Calculated properties

When a complex of a carbon interstitial and substitutional aluminum (Cᵢ–Al_C) in cubic carbon (C) [Fd3̄m, cubic] (most stable configuration of each charge state) is calculated with DFT-HSE06 (remark: the spin is unsure), the relaxation volume (charge -1, Fermi level at the valence band top) is 20.4 Å³, the relaxation volume (charge -1, Fermi level at the conduction band bottom) is 19.5 Å³, the slope of the formation energy with tensile biaxial strain in the (001) plane (charge -1, Fermi level at the valence band top, minimum over orientations) is -1246 meV/%, the slope of the formation energy with tensile biaxial strain in the (001) plane (charge -1, Fermi level at the valence band top, maximum over orientations) is -669 meV/%, the slope of the formation energy with tensile strain under uniaxial stress along [110] (charge -1, Fermi level at the valence band top, minimum over orientations) is -687 meV/% and the slope of the formation energy with tensile strain under uniaxial stress along [110] (charge -1, Fermi level at the valence band top, maximum over orientations) is -309 meV/%. When nitrogen-doped polar orthorhombic Hf₀.₅Zr₀.₅O₂ (space group Pca2_1), N on 3.12% of anion sites, compensating V_O on 1.56% of O sites ((001) film with ε_xx = ε_yy = -2% in the film plane, one quasirandom Hf₁₆Zr₁₆O₆₁N₂ supercell, monodomain, index 1 for the long axis, index 3 for the polarization direction relative to fluorite) is calculated with DFT (LDA) (remark: not checked against measurements; functionals disagree widely), the piezoelectric constant d33,f of a clamped film (along its normal) is -1.63 pm/V. We ran DD-r2SCAN on a substitutional strontium impurity at the aluminum site (SrAl) in w-aluminium nitride (spin state with total moment 2 μB for defect charge +1 and 1 μB for defect charge 0) (remark: such values missed their lab check) and found that its relaxation energy (charge +1, from the geometry of charge 0) is 0.84 eV, its Huang Rhys factor (charge +1, from the geometry of charge 0) is 19, its effective phonon energy (charge +1, along the +1/0 configuration coordinate) is 37 meV, its relaxation energy (charge 0, from the geometry of charge +1) is 0.86 eV, its Huang Rhys factor (charge 0, from the geometry of charge +1) is 18 and its effective phonon energy (charge 0, along the +1/0 configuration coordinate) is 40 meV. When a complex of a substitutional titanium impurity at the indium site and a substitutional nitrogen impurity at the oxygen site (TiIn–NO) in bixbyite diindium trioxide (most stable configuration of each charge state) is calculated with DFT-HSE06 (remark: an unsure charge correction; not checked against measurements), the relaxation volume (charge +3, Fermi level at the valence band top) is 3.7 Å³ and the relaxation volume (charge +3, Fermi level at the conduction band bottom) is 21.5 Å³. We ran r2SCAN on r2SCAN+rVV10 geometries on an isolated slab with 6 metal-atom layers built from bulk ferroelectric Pca21 Hf₀.₅Zr₀.₅O₂ in the (100) orientation (polar axis c, Hf and Zr in alternate planes, 1×2 cell, bare, doped with 1 Ta for Hf and 1 N for O per 51 Å² cell, dopants in the second cation layer at the face with the lower vacuum level before doping) (remark: not checked against measurements; the doped film is only metastable) and found that its solution energy (taking up monoclinic TaON and giving off monoclinic HfO2) is 0.329 eV per Ta and its change on doping in the vacuum-level step (face with the higher vacuum level before doping minus face with the lower vacuum level before doping) is 0.07 eV. We ran PBEsol ΔSCF on r2SCAN+rVV10 geometries on a surface Ni atom (bonded to H and 9 Ni, and to C of the adsorbate; level with the adsorbate-free surface's top heavy atom; one of 2 alike) beside the adsorbed product of the step ZnEt2 → ZnEt* + Et* on clean Ni(111) (at a coverage of 1.20/nm²) (remark: its lab check passed, but had no case like this; the product may have lower forms; about the mean of a spin-split line) and found that its core-level Ni 2p3/2 binding-energy shift (relative to the substrate's own line) is -0.17 eV. When the band of the bend of OH bonded to Si (the higher in wavenumber of 2 such; one mode per cell) at the reacting site before the step O-Hf(C5H5)2Cl* + H2O → O-Hf(C5H5)2(OH)* + HCl (earlier: HfCp2Cl2 binds at O-H and loses Cl as HCl) on (101)-oriented alpha-cristobalite SiO₂ with 4.9 Q3 Si-OH surface sites per nm² (1.6 nm² per periodic cell) is calculated with rev-vdW-DF2 (remark: not checked against measurements), the infrared intensity (per cell, field normal to the surface) is 35 km/mol. We ran harmonic transition-state theory on RPBE//rev-vdW-DF2 on HCOOH(a) → COOH(a) + H(a) on Ru(0001) precovered with 2.9 trimethylenemethane/nm² (1.02 nm² cell, tmm: trimethylenemethane) (remark: the barrier may be far too high, as the top wasn't joined to the reactant; any barrier to entering the layer is left out; no saddle, as the path falls straight to the products) and found that its log10 of the reaction probability per collision from the gas (300 °C, if the layer doesn't block it) is -16.8. When the reaction Al(CH₃CH(CH₂)CH₃)F* → Al(CH₃CH(CH₂)CH₃)* + F* on Al-terminated D023-ZrAl₃(110) is calculated with harmonic transition-state theory on rev-vdW-DF2 (remark: this method missed its lab check on barriers), the log10 of the forward rate constant in s⁻¹ (200 °C) is 8.9, the log10 of the forward rate constant in s⁻¹ (300 °C) is 9.7, the log10 of the forward rate constant in s⁻¹ (400 °C) is 10.2 and the log10 of the backward rate constant in s⁻¹ (300 °C, per site at unit coverages) is 11.2. When the transition state of the gas-phase protolysis Rh(CH2CHCHCH2)Cp + CH3C(O)OH → Rh(CH2CHCHCH2)(CH3C(O)O) + CpH (on the S = 0 spin surface) is calculated with ωB97X-D3(BJ), the H-C distance (forming bond) is 1.39 Å and the H-C Mayer bond order (forming bond) is 0.47. When an isolated slab with 8 metal-atom layers built from bulk ferroelectric Pca21 HfO₂ in the (011) orientation (polarization along c, H₂O adsorbed on both sides, 1 per side per 37 Å² surface cell) is calculated with PBEsol on r2SCAN+rVV10 geometries (remark: the same calculation in r2SCAN+rVV10 missed its lab check; includes the effect of the field from its faces' net charge; the bare film is only metastable; it may have no barrier to the lower form; only metastable), the energy change from the bare film (per H2O taken up, negative if favorable) is -1.878 eV. When an H atom (neighbours Zn at 1.62 Å (which has 3 O), In at 2.00 Å (5 O), In at 2.44 Å (5 O); nearest O at 2.58 and 2.67 Å) at an O vacancy holding one H (charge +1; as H on metal; the missing O was bonded to 3 In and 1 Zn; nearest metals Zn at 1.9 Å, In at 2.1 Å, In at 2.2 Å, In at 2.8 Å and Zn at 3.0 Å) in amorphous In-Ga-Zn oxide (In:Ga:Zn = 5:1:3) is calculated with DFT-r2SCAN (remark: such values missed their lab check, which had only other elements; a learned potential made the glass), the quadrupole coupling C_Q of ²H is 0.053 MHz and the field-gradient asymmetry η is 0.47. We ran LAK on r2SCAN geometries on an O atom (bonded to 1 Ga and 3 Zn; to 1 Ga and 2 Zn without the defect; 3.74 Å from the defect) at an O vacancy holding two H (charge +2; as one H on metal and a hydroxyl; the missing O was bonded to 4 Zn; nearest metals Zn at 1.8 Å, Zn at 1.9 Å, Zn at 2.1 Å, Zn at 2.4 Å and Zn at 3.4 Å) in amorphous Ga-Zn oxide (Ga:Zn = 1:2) (remark: such values missed their lab check; a learned potential made the glass) and found that its quadrupole coupling C_Q of ¹⁷O is 3.46 MHz. We ran harmonic transition-state theory on r2SCAN+rVV10//rev-vdW-DF2 on the reaction Mo((CH3)3CN)2(N(CH3)2)2* + H* → Mo((CH3)3CN)2(N(CH3)2)* + HN(CH3)2* on Si-terminated Mo3Si(110) (remark: the same calculation in rev-vdW-DF2 missed its lab check on barriers; a lower path, on which other bonds change too, may exist) and found that its log10 of the forward rate constant in s⁻¹ (200 °C, per site at unit coverages) is -0.2, its log10 of the forward rate constant in s⁻¹ (300 °C, per site at unit coverages) is 2.4 and its log10 of the forward rate constant in s⁻¹ (400 °C, per site at unit coverages) is 4.2. We ran r2SCAN on HSE06 geometries on a complex of a nitrogen interstitial and a substitutional scandium impurity at the gallium site (Nᵢ–Sc_Ga) in wurtzite gallium mononitride [P6₃mc, hexagonal] (charge +2, spin 1/2, about Cs symmetry, nucleus: N with 3 Ga at 1.92 to 1.96 Å and 1 Sc at 2.03 Å, 2.8 Å from the atom with the most spin, mean of 2 alike) and found that its quadrupole coupling eQVzz/h of ¹⁴N is -2.08 MHz and its net spin on the atom (in its Voronoi cell) is 0.019 electrons. We ran LAK ΔSCF on r2SCAN geometries on a Zn atom (neighbours O at 1.92, 1.93 and 2.04 Å; H at 1.69 Å; nearest metal In at 2.76 Å; 1.69 Å from the defect) at an O vacancy holding one H (charge +1; as H on metal; the missing O was bonded to 1 In, 1 Ga and 1 Zn; nearest metals Zn at 1.9 Å, In at 2.2 Å, In at 3.0 Å, Zn at 3.1 Å and Zn at 3.1 Å) in amorphous In-Ga-Zn-O (In:Ga:Zn = 2:1:3) (remark: not checked against measurements; a learned potential made the glass; includes a lasting rearrangement of the glass; without the cell's charged background, about 0.2 eV higher per unit of positive charge) and found that its core-level Zn 2p binding-energy shift (relative to its element's mean in the defect-free film) is 0.07 eV. We ran PBE0-D3(BJ)//ωB97X-D3(BJ) on the formation of RuF₄ and CH₃F from RuF₅ and CH₃ via gas-phase abstraction (remark: the same calculation in ωB97M-V missed its lab check on transition metals' reaction enthalpies) and found that its reaction enthalpy at 298 K is -208.3 kJ/mol. We ran HSE06 on r2SCAN geometries on an O atom (bonded to 2 In and 1 Ga at 1.88 to 2.20 Å) in amorphous In-Ga-Zn oxide (In:Ga:Zn = 3:2:1) (defect-free, quenched sample 5) (remark: such values missed their lab check; a learned potential made the glass) and found that its quadrupole coupling C_Q of ¹⁷O is 4.83 MHz. We ran PBE0-D3(BJ)//ωB97X-D3(BJ) on the reactant adduct in the vapor-phase ligand-exchange step Pt(CH₂CHCH₂)₂ + AlH₃ → PtH(CH₂CHCH₂) + AlH₂(CH₂CHCH₂) (total electron spin 0) (remark: not checked against measurements) and found that its enthalpy at 298 K relative to the separated reactants is -73.8 kJ/mol. When Ag on Al's site in YAl3N4 [Cm] (an ordered alloy, on the 2a site with 4 N neighbours at a mean 1.96 Å) is calculated with DD-RSH-CAM (remark: less sure for a partly filled d or f shell; the carriers may be the host's own; a charge may not be stable), the transition level above valence band (+4/+3) is 0.92 eV and the transition level below conduction band (+4/+3) is 3.34 eV. We ran optB88-vdW//rev-vdW-DF2 on the reaction Al(C2H5)* → Al* + C2H5* on Al-terminated Ni2Al3(10-11) (remark: this method puts whole depositions too far uphill) and found that its reaction energy (each species adsorbed separately) is -0.30 eV. When one impact of a neutral 50 eV Ar atom on bare MgO(100) surface (incident along the normal, aimed at a point 0.1 Å from the highest Mg atom, on a line that passes 0.10 Å from Mg at the top and 0.09 Å from O 2.1 Å below the top, slab at 0 K, depths below the host's highest atom, negative above it) is calculated with r2SCAN molecular dynamics (remark: one trajectory, not a mean), the distance from the projectile to its nearest atom (at 0.8 fs) is 4.06 Å, the distance from the projectile to its nearest atom (at 5 fs) is 3.41 Å, the distance from the projectile to its nearest atom (at 9.2 fs) is 2.76 Å, the distance from the projectile to its nearest atom (at 13.4 fs) is 2.11 Å, the distance from the projectile to its nearest atom (at 17.7 fs) is 1.51 Å and the distance from the projectile to its nearest atom (at 20.8 fs) is 1.35 Å. When Sr,W-codoped polar orthorhombic HfO₂ (Pca2₁) with 6.25% Sr and 6.25% W on the cation sites (fully relaxed, one Hf₂₈Sr₂W₂O₆₄ special quasirandom structure (SQS), single-domain, x_1 along the long axis and x_3 along P, with P referenced to fluorite) is calculated with DFT-r2SCAN (remark: not checked against measurements), the piezoelectric constant e33 is -1.58 C/m², the piezoelectric constant e31 is -2.67 C/m², the piezoelectric constant e32 is -1.68 C/m², the piezoelectric constant e15 is -0.37 C/m² and the piezoelectric constant e24 is 0.61 C/m². When an In atom (bonded to 4 O; 3.19 Å from the defect) at interstitial H (charge -1; as H on metal; nearest metals In at 1.8 Å, Zn at 2.7 Å, In at 2.8 Å, Zn at 2.9 Å and Zn at 2.9 Å) in a-InZnO (In:Zn = 1:5) is calculated with DFT-r2SCAN (remark: not checked against measurements; a learned potential made the glass; usually not the lowest form at this charge; includes a lasting rearrangement of the glass; without the cell's charged background, about 0.2 eV higher per unit of positive charge; with the core hole its sign may differ), the initial-state In 1s binding-energy shift (relative to its element's mean in the defect-free film) is 0.51 eV and the initial-state In 1s binding-energy shift (relative to the same atom without the defect) is 0.01 eV. We ran PBEsol on r2SCAN geometries on Ga on N's site in HfN [Fm-3m] (rich limits set by the pure elements or spontaneous vacancies, ignoring other compounds) (remark: not checked against measurements) and found that its solution energy (Hf-rich, Ga from bulk Ga) is 3.50 eV and its solution energy (N-rich, Ga from bulk Ga) is 5.40 eV. We ran RPBE//r2SCAN+rVV10 on the ligand transfer F* + Si(CH3)4 → CH3* + SiF(CH3)3, which hands CH3 to a top Hf atom (originally bonded to 6 F) on (1̄11) surface of HfF₄ (1.78 nm² slab cell) (remark: r2SCAN+rVV10 missed its lab check on barriers) and found that its activation barrier (from the adsorbed state) is 1.83 eV, its transition-state energy (relative to the separated reactants) is 2.47 eV, its reverse barrier (from the adsorbed products) is 0.90 eV and its overall barrier (largest rise from any state to a later one, desorption included) is 2.47 eV. We ran PBEsol on HSE06 geometries on a substitutional rhenium impurity at the silicon site (ReSi) in β-trisilicon tetranitride [P6₃/m, hexagonal] (charge 0, spin 1/2, about Cs symmetry, nucleus: Si with 4 N at 1.69 to 1.74 Å, 3.03 Å from the atom with the most spin, mean of 2 alike) (remark: the isotropic part lacks core polarization) and found that its isotropic ²⁹Si hyperfine coupling a is 2.33 MHz and its axial ²⁹Si hyperfine coupling b (A∥ = a + 2b) is -0.85 MHz. We ran LAK on r2SCAN geometries on InGaZnO₄:Ta (R3m) at a doping concentration of 4.9×10²⁰ cm⁻³ (4% of In replaced) (Ga/Zn layer-ordered crystal, periodic neutral dopants, pristine r2SCAN cell, no SOC) (remark: not checked against measurements) and found that its shift of the valence band edge on doping (aligned at the host's cores) is 0.009 eV, its spectral weight kept by the valence band edge is 99 %, its share of the valence band edge on Ta is 0.0 %, its shift of the conduction band edge on doping (aligned at the host's cores) is -0.009 eV, its spectral weight kept by the conduction band edge is 99 % and its share of the conduction band edge on Ta is 0.8 %. When the reaction Al(CH₃CH(CH₂)CH₃)3* → Al(CH₃CH(CH₂)CH₃)2* + CH₃CH(CH₂)CH₃* on Al/Ni-terminated NiAl(110) precovered with 1.8 PF₃ per nm² (slab cell with a surface area of 1.64 nm²) is calculated with harmonic transition-state theory on optB88-vdW//rev-vdW-DF2 (remark: the same calculation in rev-vdW-DF2 missed its lab check on clean surfaces' barriers; the saddle has no imaginary mode on a rigid slab; may be too fast, as any rise to the separated fragments isn't counted), the log10 of the reaction probability per collision from the gas (300 °C, if the layer doesn't block it) is 0.0. We ran r2SCAN-D4//ωB97X-D3(BJ) on gaseous LaCp2H (name: bis(cyclopentadienyl)hydridolanthanum) (remark: not checked against measurements) and found that its vertical ionization energy is 7.44 eV, its adiabatic ionization energy (the cation is rearranged) is 6.34 eV, its vertical electron affinity is 0.50 eV, its adiabatic electron affinity is 0.61 eV and its anion vertical detachment energy is 0.59 eV. We ran RPBE on r2SCAN geometries on the recoil ejection of SiHCl2 from the surface of H-terminated Si(110) (one H per surface Si) after addition of 2.4 HCl per nm² (T = 0 K, supercell area 1.25 nm², outward normal recoil of the whole SiHCl₂ species, with its Si atom 1.19 Å deeper than the topmost atom and 1 Si–Si bond to the surface) (remark: the same calculation in r2SCAN missed its lab check on differences between elements' cohesive energies) and found that its frozen-atom removal energy (to take neutral SiHCl2 far away with every atom frozen) is 2.69 eV. When randomly distributed substitutional Re on Ti sites in orthorhombic titanium disilicide (TiSi₂) [Fddd, orthorhombic] (concentration 9% on the titanium sublattice, 2.9 per 100 sites overall) is calculated with DFT-PBEsol, the shortest distance from Re to the nearest Re is 3.20 Å, the shortest distance from Re to the nearest Ti is 3.14 Å, the shortest distance from Re to the nearest Si is 2.52 Å, the shortest distance from Ti to the nearest Ti is 3.13 Å, the shortest distance from Ti to the nearest Si is 2.50 Å and the shortest distance from Si to the nearest Si is 2.48 Å.